DFT results

transition-state theory on ωB97M-V//r2SCAN+rVV10 gives tricarbonyl(trimethylenemethane)ruthenium adsorbed on a full inhibitor layer of 1,2,4-triazole (bound by triazole + OH* → C2H2N3* + H2O; 3.4 per nm²) on amorphous SiO₂ with 4.1×10¹⁴ OH/cm² (cell footprint 1.45 nm²) (remark: not checked against measurements; one patch of a glass that a learned potential made; the slab has a lower form; with estimated vibrations) an Arrhenius activation energy for molecular desorption (250 °C) of 0.53 eV, a log10 of the first-order rate constant for molecular desorption in s⁻¹ at 150 °C of 11.2 and a log10 of the first-order rate constant for molecular desorption in s⁻¹ at 250 °C of 12.5.